First-principles data

r²SCAN on HSE06 geometries gives N on O's site next to Y on Zr's site in monoclinic ZrO2 (space group P21/c) (charge -1, spin 1/2, on the O site with 4 Zr at a mean 2.21 Å, about C1 symmetry, nucleus: Zr with 6 O at 2.07 to 2.25 Å and 1 N at 2.25 Å, 2.25 Å from the atom with the most spin) (remark: this charge is never the stable one; the isotropic part lacks core polarization; in a test radical the isotropic part was over 25% off the all-electron value) a Zr-91 spin-dipolar hyperfine constant A_dip (A∥ = A_iso + 2A_dip) of 0.82 MHz.